Computed values

Formula; Symmetry; Case; Method; Remark; Result
GaAl2Sb3; P3m1; Hg substituting for Al (site 1 of 2), 1 in 8; r2SCAN meta-GGA; -; energy of substitution 1.2 eV
AlTi₄Si₄Ge₃; No. 5; -; PW91; -; average volume per atom 15 Å^3/atom
Ir₄ScLa; No. 216; Ir(Sc)⁰ center, 24-atom cell, from the pure elements; PET-OMAD-S (machine-learned potential); -; ΔEf 4.1 eV
YP; No. 225; (001) surface, 16.8 Å film; DFT-LDA; -; workfunction 4.4 eV
Ga3ScAl2N6; P31m; (10-10) surface, 14.6 Å film; DFT (PBEsol); -; ionisation energy 6.0 eV
GaZnPS; No. 160; P(S)⁰ center, 28-atom cell; DFT (PBEsol); -; "computed max. energy gap near EF 1.792 eV; computed highest occupied to lowest unoccupied eigenvalue gap 0.000 eV"
LiMg3Ag4; Im-3m; Al substituting for Li, 1 in 4; DFT (PBE); doubtful; energy of substitution 0.2 eV
Mo₂ZrHfC₄; No. 12; -; DFT (PBEsol); -; average volume per atom 11 Å^3/atom
Si5GeN8; Pm; neutral Si vacancy (site 3 of 5), 28-atom cell, from the pure elements; MACE-MPA-0+D3(BJ) (machine-learned potential); -; ΔEf 11.9 eV
ZrSiN₂O; No. 8; -; MACE-MPA-0 (machine-learned potential); -; average volume per atom 15 Å^3/atom
WMoS2Se2; Cm; sheet, 1 layer; vdW-DF; -; E_vac − E_CBM 4.0 eV
Au; I4/mmm; neutral C interstitial, under +1.6% of biaxial strain in the (001) plane, 27-atom cell, from the pure elements; revPBE+D3(BJ); doubtful: it includes the strain energy of another functional's geometry; ΔEf 4.7 eV
AlGa₄Sb₅; No. 44; (100) surface, 4.3 Å film; r2SCAN meta-GGA; -; E_vac − E_CBM 3.8 eV
2H-WTe₂; No. 194; ultrathin sheet, 2 layers; vdW-DF-cx; -; E_vac − E_CBM 3.8 eV
SnIn; No. 12; -; DFT (PBEsol); -; "electronic density of states near the Fermi level (within about 0.2 eV) 0.458 states/eV per atom; mean Fermi speed 13.19 10⁵ m/s"
Ru2CuAl; Pmn21; (100) surface, 4.3 Å film; PW91; doubtful: it includes the strain energy of another functional's geometry; surface energy σ 1.4 J m⁻²